DFT results

Within ωB97M-V/SMD//B3LYP-D4, the aqueous cleavage of the Ge-O bond of Ge(OH)3-OH by OH⁻ (3 further explicit waters, etchant at 1 mol/L, associative path) (remark: this method missed its lab check; the change with temperature is unreliable) is found to have a maximum Gibbs energy rise from the reactants or any minimum to a later transition state at 80 °C of 43.5 kJ/mol and a log10(k_Eyring/s⁻¹) per bond at 80 °C with 1 mol/L etchant of 6.4.